DFT results

* RuCo2Ag [P3m1]: DFT (LDA) (remark: doubtful: it includes the strain energy of another functional's geometry) formation energy 0.35 eV/atom
* Ni7Al [I4/mmm]: PET-OMat-S (machine-learned potential) formation energy -0.21 eV/atom
* PtTaNbTe6 [Cm]: BEEF-vdW formation energy -0.34 eV/atom
* ordered ZnTe<sub>0.25</sub>S<sub>0.25</sub>Se<sub>0.5</sub> [Pm, monoclinic]: WC formation energy -0.61 eV/atom